Computed values

Sr₄N₂S in Cmcm, conduction-band electrons / HSE06+SOC / S at carrier concentration 1e+18 cm⁻³ and T = 600 K -436 uV/K / S at carrier concentration 1e+19 cm⁻³ and T = 600 K -244 uV/K / S at carrier concentration 1e+20 cm⁻³ and T = 600 K -93 uV/K
Mg₂OsH₆ (magnesium osmium hydride) in Fm3̄m, conduction-band electrons / HSE06+SOC / S at carrier concentration 1e+18 cm⁻³ and T = 600 K -703 uV/K / S at carrier concentration 1e+19 cm⁻³ and T = 600 K -505 uV/K / S at carrier concentration 1e+20 cm⁻³ and T = 600 K -309 uV/K / S at carrier concentration 1e+21 cm⁻³ and T = 600 K -133 uV/K
Ba₂BiInS₅ (barium bismuth indium sulfide) in Cmc2₁, conduction-band electrons / r2SCAN+SOC / S at carrier concentration 1e+18 cm⁻³ and T = 600 K -640 uV/K / S at carrier concentration 1e+19 cm⁻³ and T = 600 K -441 uV/K / S at carrier concentration 1e+20 cm⁻³ and T = 600 K -244 uV/K / S at carrier concentration 1e+21 cm⁻³ and T = 600 K -62 uV/K
CsLuS₂ (cesium lutetium sulfide) in R3̄m, conduction-band electrons / r2SCAN+SOC / S at carrier concentration 1e+18 cm⁻³ and T = 600 K -597 uV/K / S at carrier concentration 1e+19 cm⁻³ and T = 600 K -399 uV/K / S at carrier concentration 1e+20 cm⁻³ and T = 600 K -209 uV/K / S at carrier concentration 1e+21 cm⁻³ and T = 600 K -68 uV/K
anti-Ruddlesden-Popper Ba₄Sb₂O in I4/mmm, p-type carriers / HSE06+SOC / S at carrier concentration 1e+18 cm⁻³ and T = 600 K 492 uV/K / S at carrier concentration 1e+19 cm⁻³ and T = 600 K 297 uV/K / S at carrier concentration 1e+20 cm⁻³ and T = 600 K 127 uV/K / S at carrier concentration 1e+21 cm⁻³ and T = 600 K 52 uV/K
M'-yttrium orthotantalate, conduction-band electrons / r2SCAN+SOC / S at carrier concentration 1e+18 cm⁻³ and T = 600 K -725 uV/K / S at carrier concentration 1e+19 cm⁻³ and T = 600 K -527 uV/K / S at carrier concentration 1e+20 cm⁻³ and T = 600 K -330 uV/K / S at carrier concentration 1e+21 cm⁻³ and T = 600 K -149 uV/K
MgSi₂B₁₂ in Pnma, conduction-band electrons / HSE06+SOC / S at carrier concentration 1e+18 cm⁻³ and T = 600 K -604 uV/K / S at carrier concentration 1e+19 cm⁻³ and T = 600 K -407 uV/K / S at carrier concentration 1e+20 cm⁻³ and T = 600 K -216 uV/K / S at carrier concentration 1e+21 cm⁻³ and T = 600 K -75 uV/K
ZnSiAsP in Cc, p-type carriers / HSE06+SOC / S at carrier concentration 1e+18 cm⁻³ and T = 600 K 562 uV/K / S at carrier concentration 1e+19 cm⁻³ and T = 600 K 370 uV/K / S at carrier concentration 1e+20 cm⁻³ and T = 600 K 207 uV/K / S at carrier concentration 1e+21 cm⁻³ and T = 600 K 94 uV/K
BaAg₂SiSeS₃ in P1, conduction-band electrons / r2SCAN+SOC / S at carrier concentration 1e+18 cm⁻³ and T = 600 K -427 uV/K / S at carrier concentration 1e+19 cm⁻³ and T = 600 K -236 uV/K / S at carrier concentration 1e+20 cm⁻³ and T = 600 K -96 uV/K
Ge7Si25 in P1, electrons / r2SCAN+SOC (remark: The undoped crystal's own electrons and holes change the coefficient by 10 μV/K or more up to 10¹⁹ per cm³ at 900 K, and the second set's often at heavier doping and lower temperature too. Those values hang on the gap, and on giving electrons and holes the same relaxation time. r2SCAN usually makes a gap too narrow. HSE06 gives these bands a gap of 1.04 eV) / S at carrier concentration 1e+18 cm⁻³ and T = 600 K -590 uV/K / S at carrier concentration 1e+19 cm⁻³ and T = 600 K -400 uV/K / S at carrier concentration 1e+20 cm⁻³ and T = 600 K -211 uV/K / S at carrier concentration 1e+21 cm⁻³ and T = 600 K -69 uV/K
Cs₂PdSb₂ (cesium palladium antimonide) in Cmcm, conduction-band electrons / r2SCAN+SOC (remark: The undoped crystal's own electrons and holes change the coefficient by 10 μV/K or more up to 10¹⁹ per cm³ at 900 K, and the second set's often at heavier doping and lower temperature too. Those values hang on the gap, and on giving electrons and holes the same relaxation time. HSE06 gives these bands a gap of 1.23 eV) / S at carrier concentration 1e+18 cm⁻³ and T = 600 K -669 uV/K / S at carrier concentration 1e+19 cm⁻³ and T = 600 K -472 uV/K / S at carrier concentration 1e+20 cm⁻³ and T = 600 K -278 uV/K / S at carrier concentration 1e+21 cm⁻³ and T = 600 K -106 uV/K
SrTa₂O₆ (strontium metatantalate) in C2/m, p-type carriers / HSE06+SOC / S at carrier concentration 1e+18 cm⁻³ and T = 600 K 804 uV/K / S at carrier concentration 1e+19 cm⁻³ and T = 600 K 606 uV/K / S at carrier concentration 1e+20 cm⁻³ and T = 600 K 409 uV/K / S at carrier concentration 1e+21 cm⁻³ and T = 600 K 223 uV/K
Bi4Ti3O12 in I4/mmm, holes / HSE06+SOC / S at carrier concentration 1e+18 cm⁻³ and T = 600 K 588 uV/K / S at carrier concentration 1e+19 cm⁻³ and T = 600 K 390 uV/K / S at carrier concentration 1e+20 cm⁻³ and T = 600 K 193 uV/K / S at carrier concentration 1e+21 cm⁻³ and T = 600 K 51 uV/K
wurtz-stannite AgCd₂GaS₄, conduction-band electrons / r2SCAN+SOC / S at carrier concentration 1e+18 cm⁻³ and T = 600 K -360 uV/K / S at carrier concentration 1e+19 cm⁻³ and T = 600 K -176 uV/K / S at carrier concentration 1e+20 cm⁻³ and T = 600 K -56 uV/K
Zn₄P₆N₁₂Se in I4̄3m, p-type carriers / r2SCAN+SOC / S at carrier concentration 1e+18 cm⁻³ and T = 600 K 826 uV/K / S at carrier concentration 1e+19 cm⁻³ and T = 600 K 628 uV/K / S at carrier concentration 1e+20 cm⁻³ and T = 600 K 430 uV/K / S at carrier concentration 1e+21 cm⁻³ and T = 600 K 233 uV/K
SrSnOTe in Pnma, holes / HSE06+SOC / S at carrier concentration 1e+18 cm⁻³ and T = 600 K 554 uV/K / S at carrier concentration 1e+19 cm⁻³ and T = 600 K 356 uV/K / S at carrier concentration 1e+20 cm⁻³ and T = 600 K 170 uV/K / S at carrier concentration 1e+21 cm⁻³ and T = 600 K 44 uV/K